{"compound": "bare Ru(0001)", "system": "surface Ru atom (bonded to 9 Ru, and to S of the adsorbate; 0.1 Å above the adsorbate-free surface's top heavy atom; one of 2 alike) beside reacted SF4 (split into F3S (on Ru) and F (on Ru)), coverage 0.99 per nm²", "method": "r²SCAN+rVV10", "remark": "other products may be lower", "smallest bond length d(Ru–Ru) [Å]": 2.62, "longest Ru-Ru bond distance [Å]": 2.76, "Ru–S bond length to the adsorbate [Å]": 2.20}